Calculated properties

crystal, space group, system, theory, remark, result
gaseous MoF4Cl2, -, name: dichlorotetrafluoromolybdenum, binary-encounter-Bethe (BEB) theory on Hartree-Fock orbitals with an ωB97M-V threshold, not checked against measurements; Hartree-Fock's electronic state may differ from DFT's, "electron-impact ionization rate coefficient (Maxwellian electrons, kT = 2 eV) 8.3e-17 m³/s; electron-impact ionization rate coefficient (Maxwellian electrons, kT = 3 eV) 1e-15 m³/s; electron-impact ionization rate coefficient (Maxwellian electrons, kT = 5 eV) 9.1e-15 m³/s; electron-impact ionization rate coefficient (Maxwellian electrons, kT = 10 eV) 6.2e-14 m³/s"
gas-phase reaction Pt(MeCp)HMe2 → Pt(MeCp)Me + CH4, -, -, ωB97M(2)//PBE0-D3(BJ), not checked against measurements; a ground state's spin is unsure, reaction enthalpy at 298 K 107.2 kJ/mol
amorphous Ga2O3, -, "O atom (bonded to 3 Ga at 1.82 to 1.91 Å) (the lower in coupling of 2 such), defect-free, quenched sample 2", HSE06 on r²SCAN geometries, such values missed their lab check; a learned potential made the glass, quadrupole coupling C_Q of ¹⁷O 5.08 MHz
product complex of the gas-phase protolysis Ti(N(CH3)2)3Cp + HCl → Ti(N(CH3)2)2CpCl + HN(CH3)2, -, singlet, ωB97X-D3(BJ), -, Ti-N distance (bond that the reaction breaks) 2.48 Å; Ti-N Mayer bond order (bond that the reaction breaks) 0.33; H-Cl distance (bond that the reaction breaks) 2.11 Å; H-Cl Mayer bond order (bond that the reaction breaks) 0.12; Ti-Cl distance (bond that the reaction forms) 2.51 Å; Ti-Cl Mayer bond order (bond that the reaction forms) 0.86
Ge-I, -, "N(Ge) defect, charge -1, no free-carrier scattering, 1e20 defects/cm³, 300 K, relaxation-time approximation", r²SCAN + T-matrix and Boltzmann transport, this method missed its lab check on dopants that give free carriers; sensitive to a small gap between the defect's levels, phonon frequency (below which 50% of the heat is carried) 1.3 THz; phonon mean free path (below which 50% of the heat is carried) 440 nm
second transition state in the aqueous cleavage of the Si-O bond of Si(OH)3-OH by H2F3⁻, -, "3 further explicit waters, etchant at 1 mol/L, associative path; at this point: Si-O breaks", B3LYP-D4/C-PCM, -, Si-O distance (bond to the leaving group) 2.238 Å; magnitude of the imaginary frequency 148 cm-1
wurtzite BeO, P63mc, "Cl(O) defect, charge +1, no free-carrier scattering, 1e20 defects/cm³, 300 K, relaxation-time approximation", PBEsol (partly with r²SCAN force constants) + T-matrix and Boltzmann transport, the same calculation in r2SCAN missed its lab check on dopants that give free carriers; the defect's scattering is probably a little low, phonon frequency (below which 50% of the heat is carried) 7.8 THz; phonon mean free path (below which 50% of the heat is carried) 60 nm
aqueous cleavage of the Si-N bond of Si(NH2)2F-NHSiH3 (a cluster model of silicon nitride) by acetic acid, -, "3 further explicit waters, etchant at 1 mol/L, an alternative to the lowest path found, associative path", PBE0-D3(BJ)/SMD//B3LYP-D4, this method missed its lab check; ωB97M-V's Si-N barriers are far below those from measured etch rates, Gibbs energy barrier at 25 °C (largest rise from the reactants or any minimum reached first) 50.7 kJ/mol
"a rearranged form of amorphous Si3N4 with NH2 and NH, after adsorbing 5.2 HF per nm²", -, 1.16 nm² cell, r²SCAN+rVV10, "a rebuilt layer, which a real surface needn't reach; from a provisional projection; one patch of a glass that a learned potential made", mean ICOHP of the intact back bonds to Si before the modification (surface N bonded to 1 H of the added atoms) -7.94 eV; mean ICOHP of the intact back bonds to Si after the modification (surface N bonded to 1 H of the added atoms) -8.48 eV
Rh, Fm-3m, "free-standing 0.63 nm diameter [110] nanowire, 6 atoms per repeat", RPBE on rescaled r²SCAN geometries, functionals differ widely on its moments, largest atomic magnetic moment 0.62 μB; lowest atomic magnetic moment (negative if opposed to the largest) -0.62 μB; net sum of the atomic magnetic moments (per 6-atom cell) 0.00 μB
alpha-quartz GeO2, P3121, B on Ge's site, DD-RSH-CAM, this method missed its lab check on levels, zero phonon line (electron capture at charge 0) 4.40 eV; relaxation energy (electron capture at charge 0) 2.43 eV; mean phonon energy (electron capture at charge 0) 55 meV; lower bound on the Huang Rhys factor (electron capture at charge 0) 44.5; classical barrier to nonradiative capture (electron capture at charge 0) 0.40 eV; emission peak if radiative (electron capture at charge 0) 1.97 eV
pristine AlN (10-10) facet, -, "Cl atom (bonded to Mo) of intact adsorbed MoO2Cl2, coverage 1.08 per nm²", r²SCAN ΔSCF on r²SCAN+rVV10 geometries, "its lab check passed, but had no case like this; partly dissociated, with a bond stretched by over 18%; at best metastable, as a reacted form is lower; less sure, as electrons probably drifted into a level that the hole pulls down", "core-level Cl 2p3/2 binding energy (from the vacuum level of the adsorbate-free surface, calibrated to one measured line) 204.11 eV"
alpha-quartz SiO2, P3221, "N(O)–Na(i) pair, charge 0, atom: Si with 1 N at 1.63 Å and 3 O at 1.65 Å, 1.6 Å from the defect", r²SCAN ΔSCF, such values missed their lab check; the frozen core may make Si's shifts 10 to 20% too large, core-level Si 2p binding-energy shift (relative to the perfect crystal) -1.40 eV; initial-state part of the Si 2p shift (relative to the perfect crystal) -1.17 eV; final-state (screening) part of the Si 2p shift (relative to the perfect crystal) -0.23 eV
wurtzite AlN with Zn on 8.33% of the cation sites and Ti on 8.33% of the cation sites, -, "(0001) film at +1% biaxial strain, one quasi-random Al40Zn4Ti4N48 cell", r²SCAN+rVV10, this method missed its lab check, optical permittivity perpendicular to c 4.73; optical permittivity along c 5.11
a free-standing (010) film of 6 cation layers cut from polar orthorhombic (Pca21) Hf0.5Zr0.5O2, -, "polar axis c, Hf and Zr in alternate planes, with 2 NH3 taken up on each face per 27 Å² cell", HSE06 on r²SCAN+rVV10 geometries, not checked against measurements; sensitive to the arrangement of H; the k-mesh can miss a band edge, ionisation energy (mean of both faces) 5.25 eV
cleavage of the Ge–Si bond by aqueous F⁻ in the Ge(SiH3)(OH)2-SiH3 cluster model of SiGe, -, "1 further explicit water, etchant at 1 mol/L, associative path", PBE0-D3(BJ)/SMD//B3LYP-D4, "this method missed its lab check; the change with temperature is unreliable; with so few waters the separated reactants lie too high, so the etchant seems too reactive; ωB97M-V's barriers for Ge and SiGe are far above those from measured etch rates", "log10 of the Eyring rate per bond in s⁻¹ (80 °C, 1 mol/L of etchant) -0.9"